DFT results

Task: estimate the PBEsol result for the (110) surface of K4PtNiH4 (space group P4/mmm) (8.5 Å film).
Answer: ionization energy 2.42 eV

Task: estimate the PBE+D3(BJ) result for the (11-20) surface of CdHgS2 (space group P3m1) (4.2 Å film).
Answer: ionization energy 6.03 eV

Q: What does r²SCAN+D4 give for a (111)-oriented cubic SrH2 surface (space group Fm-3m) (16.9-Å-thick slab)?
A: The ionization energy is 4.21 eV.

Q: What does PBEsol give for a (010)-oriented monoclinic NaLiAl2O4 surface (space group C2/m) (5.7-Å-thick slab)?
A: The ionization energy is 5.59 eV.

Q: What does r2SCAN give for Bi_{W} in a sheet of WSeTe (on 1 of 12 sublattice sites)?
A: The ionization energy is 4.86 eV.

Q: What does r2SCAN give for the (001) surface of GeSi3 (space group P2/m) (6.7 Å film, hydrogen-capped)?
A: The ionization energy is 4.76 eV.

Task: estimate the vdW-DF-cx result for a sheet of Sn2SeS3 (space group P-3m1) (2 layers).
Answer: ionization energy 6.43 eV

Q: What does HSE06 give for a (11-20)-oriented trigonal Zn2SSe surface (space group P3m1) (7.9-Å-thick slab)?
A: The ionization energy is 6.68 eV.